DFT results

[r2SCAN meta-GGA] Ca6Al2O (C2/m), (20-1) surface plane, 2 Ca termination above Al: surface energy = 0.76 J/m²
[r2SCAN+rVV10] As2Te3O11 (P-1), (01-1) surface plane, Te3O8 termination above 3 O: surface energy = 0.19 J/m²
[r2SCAN meta-GGA] CuGa2S4 (P-42m), (100) surface plane, half a layer of Ga termination above 2 S: surface energy = 0.45 J/m²
[r2SCAN meta-GGA] ScFeSi (Pnma), (001) surface plane, half a layer of Si termination above half a layer of Fe, half a layer of Fe, half a layer of Si and Sc: surface energy = 2.11 J/m²
[r2SCAN meta-GGA] PZT 50/50 (Cm), (010) surface plane, half a layer of O termination above Pb2ZrTiO2: surface energy = 1.13 J/m²
[r2SCAN meta-GGA] Rh3Te2 (Cmcm), (001) surface, ending in half a plane of Te over Rh: surface energy = 1.05 J/m²
[r2SCAN+rVV10] Ba2Al2S5 (C2/c), (100) surface plane, S termination above S and Ba: surface energy = 0.52 J/m²
[r2SCAN meta-GGA] NbPtGe (Pnma), (001) surface plane, Nb termination above Ge: surface energy = 1.87 J/m²
[r2SCAN meta-GGA] Y2Zn3Ge (Fmmm), (111) surface plane, 2 Zn termination above 2 Y: surface energy = 1.18 J/m²
[r2SCAN meta-GGA] Zr3Rh7Si4 (C2/m), (010) surface plane, Zr3Rh7Si4 termination above Zr3Rh7Si4: surface energy = 2.33 J/m²
[r2SCAN meta-GGA] Cu2ZnSiTeS3 (Cm), (010) surface plane, S termination above Cu: surface energy = 0.47 J/m²
[r2SCAN meta-GGA] La2ScAlS6 (P21/c), (010) surface plane, S termination above S and La: surface energy = 0.67 J/m²
[r2SCAN meta-GGA] InGaN2 (Pmc21), (010) surface, ending in InN over Ga: surface energy = 1.64 J/m²
[r2SCAN meta-GGA] Ba2Ca(BO3)2 (C2/m), (001) surface, ending in Ba over 2 O: surface energy = 0.42 J/m²
[r2SCAN meta-GGA] NaInGe2O6 pyroxene, (110) surface plane, O termination above InO: surface energy = 0.90 J/m²
[r2SCAN meta-GGA] FeSnRuO6 (P42nm), (100) surface plane, 3 O termination above FeSnRu: surface energy = 1.30 J/m²